Sc4Mg3Cu (space group P4/mmm, No. 123) / r2SCAN meta-GGA / shortest Sc–Cu distance 2.78 Å / shortest Sc–Mg distance 3.18 Å
BaSn4 (space group I4/mmm, No. 139) / r2SCAN meta-GGA / nearest-neighbour Sn–Sn distance 2.93 Å / shortest Ba–Sn distance 3.70 Å
La4CoIn3 (space group P4/mmm, No. 123) / r2SCAN meta-GGA / shortest La–Co distance 3.13 Å / shortest La–In distance 3.44 Å
RbKAgAs (space group Ama2, No. 40) / r2SCAN+rVV10 / shortest Ag–As distance 2.54 Å / shortest K–As distance 3.44 Å / shortest Rb–K distance 3.47 Å
La2Ir2Ag (space group Immm) / r2SCAN meta-GGA / nearest-neighbour Ir–Ir distance 2.62 Å / shortest Ir–Ag distance 2.82 Å / shortest La–Ir distance 2.96 Å
Y2O2S (space group Immm, No. 71) / r2SCAN meta-GGA / shortest Y–O distance 2.24 Å / shortest Y–S distance 2.77 Å
Rb6Hg3F14 (space group P3, No. 143) / r2SCAN meta-GGA / shortest Hg–F distance 2.08 Å / shortest Rb–F distance 2.73 Å
Rb4SrNp3O12 (space group Im-3m, No. 229) / r2SCAN meta-GGA / shortest Np–O distance 1.91 Å / shortest Sr–O distance 2.45 Å / shortest Rb–O distance 3.08 Å
Au2BiAs (space group R-3m, No. 166) / r2SCAN meta-GGA / shortest Au–As distance 2.69 Å / shortest Au–Bi distance 2.95 Å
AlAmTaO5 (space group C2/c, No. 15) / r2SCAN meta-GGA / shortest Al–O distance 1.76 Å / shortest Ta–O distance 1.95 Å / shortest Am–O distance 2.44 Å
C4H32N2O20P4Zn (space group P-1, No. 2) / r2SCAN+rVV10 / shortest H–O distance 0.98 Å / shortest N–H distance 1.04 Å / shortest H–C distance 1.09 Å / shortest N–C distance 1.50 Å / shortest P–O distance 1.50 Å / shortest Zn–O distance 2.04 Å
Cu5Au4Zn2 (space group P2/m, No. 10) / r2SCAN meta-GGA / shortest Cu–Zn distance 2.49 Å / nearest-neighbour Cu–Cu distance 2.50 Å / shortest Cu–Au distance 2.65 Å
Sr2MgPt4Si3 (space group P-4m2, No. 115) / r2SCAN meta-GGA / shortest Pt–Si distance 2.42 Å / shortest Mg–Pt distance 2.58 Å / shortest Sr–Pt distance 3.27 Å
Ta2CrSi6 (space group C222, No. 21) / r2SCAN meta-GGA / nearest-neighbour Si–Si distance 2.49 Å / shortest Cr–Si distance 2.51 Å / shortest Ta–Si distance 2.57 Å
Sr10(AsO4)6S (space group P-3) / r2SCAN meta-GGA / shortest As–O distance 1.69 Å / shortest Sr–O distance 2.49 Å / shortest Sr–S distance 3.09 Å
Pt2ZrIn (space group P63/mmc, No. 194) / r2SCAN meta-GGA / shortest Pt–In distance 2.70 Å / shortest Pt–Zr distance 2.93 Å